* K$_2$CdGeSe$_4$ (No. 82): GW (G0W0 from r2SCAN) strong optical absorption onset E$_{onset}$ at 10 μm⁻¹ 3.725 eV, reflectance R at λ = 589 nm 15.19 %, index of refraction n for 589 nm light 2.277, optical constant k at λ = 589 nm 0.000, index of refraction n for 193 nm light 2.469, optical constant k at λ = 193 nm 1.268
* AgH$_2$OCl (No. 51), +2% biaxial strain parallel to (001): DD-r2SCANH strong optical absorption onset E$_{onset}$ at 10 μm⁻¹ 6.411 eV, reflectance R at λ = 589 nm 6.645 %, index of refraction n for 589 nm light 1.695, optical constant k at λ = 589 nm 0.000, index of refraction n for 193 nm light 2.098, optical constant k at λ = 193 nm 0.154
* cubic PbTiO3 (Pm-3m): TASK strong optical absorption onset E$_{onset}$ at 10 μm⁻¹ 3.419 eV, reflectance R at λ = 589 nm 20.83 %, index of refraction n for 589 nm light 2.679, optical constant k at λ = 589 nm 0.000, index of refraction n for 193 nm light 2.571, optical constant k at λ = 193 nm 1.270 [experiment: PbTiO3 (tetragonal, P4mm): refractive index 2.75 (at 589 nm)]
* Pb$_3$Te$_2$Br$_2$ (No. 12): HSE06 strong optical absorption onset E$_{onset}$ at 10 μm⁻¹ 2.198 eV, reflectance R at λ = 589 nm 37.31 %, index of refraction n for 589 nm light 4.122, optical constant k at λ = 589 nm 0.260, index of refraction n for 193 nm light 0.864, optical constant k at λ = 193 nm 1.340
* MgLa2ZrO6 (R-3), +1% biaxial strain in the (0001) plane: PBEsol strong optical absorption onset E$_{onset}$ at 10 μm⁻¹ 4.623 eV, reflectance R at λ = 589 nm 15.83 %, index of refraction n for 589 nm light 2.321, optical constant k at λ = 589 nm 0.000, index of refraction n for 193 nm light 2.502, optical constant k at λ = 193 nm 1.060
* CsRbLa$_2$O$_4$ (cesium rubidium lanthanum oxide) (No. 187), -1% axial strain in the [1$\bar{1}$00] direction: DD-RSH-CAM strong optical absorption onset E$_{onset}$ at 10 μm⁻¹ 6.643 eV, reflectance R at λ = 589 nm 8.668 %, index of refraction n for 589 nm light 1.835, optical constant k at λ = 589 nm 0.000, index of refraction n for 193 nm light 2.262, optical constant k at λ = 193 nm 0.095
* Ga$_2$Al$_4$As$_5$P (No. 156): PBEsol strong optical absorption onset E$_{onset}$ at 10 μm⁻¹ 2.466 eV, reflectance R at λ = 589 nm 35.14 %, index of refraction n for 589 nm light 3.901, optical constant k at λ = 589 nm 0.198, index of refraction n for 193 nm light 1.101, optical constant k at λ = 193 nm 2.620
* Ca$_2$SnGeO$_6$ (No. 87): r2SCAN strong optical absorption onset E$_{onset}$ at 10 μm⁻¹ 4.307 eV, reflectance R at λ = 589 nm 11.34 %, index of refraction n for 589 nm light 2.015, optical constant k at λ = 589 nm 0.000, index of refraction n for 193 nm light 2.292, optical constant k at λ = 193 nm 0.304
* Li$_4$CdN$_2$ (lithium cadmium nitride) (No. 12), +1.2% biaxial strain parallel to (0001): PBE0-1/3 strong optical absorption onset E$_{onset}$ at 10 μm⁻¹ 4.066 eV, reflectance R at λ = 589 nm 15.76 %, index of refraction n for 589 nm light 2.317, index of refraction n for 193 nm light 1.820, optical constant k at λ = 193 nm 1.311
* CdSiP2 (P-4m2): mTASK strong optical absorption onset E$_{onset}$ at 10 μm⁻¹ 3.459 eV, reflectance R at λ = 589 nm 23.89 %, index of refraction n for 589 nm light 2.901, optical constant k at λ = 589 nm 0.163, index of refraction n for 193 nm light 2.138, optical constant k at λ = 193 nm 2.447 [experiment: CdSiP2 (I-42d): refractive index 3.414 (at 632.8 nm, in the basal plane, 300 K)]
* alpha-PbO2-type SnO$_2$ (No. 60), -2.4% axial strain in the [001] direction: LAK strong optical absorption onset E$_{onset}$ at 10 μm⁻¹ 4.632 eV, reflectance R at λ = 589 nm 10.39 %, index of refraction n for 589 nm light 1.952, optical constant k at λ = 589 nm 0.000, index of refraction n for 193 nm light 2.168, optical constant k at λ = 193 nm 0.415 [experiment: unstrained SnO2 (P42/mnm): refractive index 2.1]
* MgGeS$_3$ (No. 62): LAK strong optical absorption onset E$_{onset}$ at 10 μm⁻¹ 1.641 eV, reflectance R at λ = 589 nm 34.34 %, index of refraction n for 589 nm light 3.417, optical constant k at λ = 589 nm 1.144, index of refraction n for 193 nm light 2.465, optical constant k at λ = 193 nm 1.950